Simulation summary

Task: estimate the RPBE on rescaled rev-vdW-DF2 geometries result for In in place of one Co atom 0.2 Å below the Al/Co-terminated CoAl(110) surface (In relaxes off the site) (remark: the same calculation in rev-vdW-DF2 missed its lab check on pure metals).
Answer: substitution energy ΔE_sub (In source: InH3 gas minus 3/2 H2, Co sink: bulk ferromagnetic Co) -1.77 eV and E_segr from a like site at 4.1 Å depth to this site (negative if exothermic) -3.60 eV

Task: estimate the rev-vdW-DF2 result for a single Br-for-Si substitution in the terminating Si plane of IrSi(011) (axes b < a < c, Br relaxes off the site) (remark: this method missed its lab check on pure metals).
Answer: ΔE for host + HBr(g) → host with Br replacing one Si + ½ H2(g) + Si(s) 0.88 eV

Q: What does r²SCAN give for W_Ti substitutional defect in amorphous TiSi (mean over sites) (remark: not checked against measurements; a learned potential made the glass)?
A: The E_sub with μ_W and μ_Ti set to the bulk elements is 1.26 eV.

Task: estimate the RPBE on rescaled rev-vdW-DF2 geometries result for Hf in place of one Si atom 4.2 Å below the Si-terminated TaSi2(10-12) surface (remark: the same calculation in rev-vdW-DF2 missed its lab check on pure metals).
Answer: substitutional energy of Hf at the Si site (μ_Hf and μ_Si from the pure solids) 1.59 eV

Task: estimate the rev-vdW-DF2 result for one tantalum atom incorporated at the ruthenium lattice site 0.2 Å below the ruthenium/silicon-terminated (110) surface of RuSi with the CsCl-type structure (remark: this method missed its lab check on pure metals).
Answer: substitutional energy of Ta at the Ru site (μ_Ta and μ_Ru from the pure solids) 0.89 eV and E_segr from a like site at 4.2 Å depth to this site (negative if exothermic) -1.02 eV

Task: estimate the RPBE on rescaled rev-vdW-DF2 geometries result for a single F-for-Si substitution in the terminating Si plane of CoSi2(111) (remark: the same calculation in rev-vdW-DF2 missed its lab check on pure metals; the thin clean slab is slightly more stable with its upper planes slid).
Answer: ΔE for host + HF(g) → host with F replacing one Si + ½ H2(g) + Si(s) 1.43 eV and E_segr from a like site at 6.1 Å depth to this site (negative if exothermic) -1.64 eV

Task: estimate the BEEF-vdW on rescaled rev-vdW-DF2 geometries result for Ge-substituted tetragonal MoSi2(112) (Si-terminated, one Si → Ge, site depth 2.5 Å) (remark: the same calculation in rev-vdW-DF2 missed its lab check on pure metals).
Answer: substitutional energy of Ge at the Si site (μ_Ge and μ_Si from the pure solids) 0.82 eV and E_segr from a like site at 4.4 Å depth to this site (negative if exothermic) 0.13 eV

Q: What does BEEF-vdW on rescaled rev-vdW-DF2 geometries give for Ti_Si in NiSi(010) (Ni/Si-terminated, site depth 1.6 Å) (axes b < a < c) (remark: the same calculation in rev-vdW-DF2 missed its lab check on pure metals)?
A: The substitutional energy of Ti at the Si site (μ_Ti and μ_Si from the pure solids) is 0.28 eV and the E_segr from a like site at 5.0 Å depth to this site (negative if exothermic) is -0.44 eV.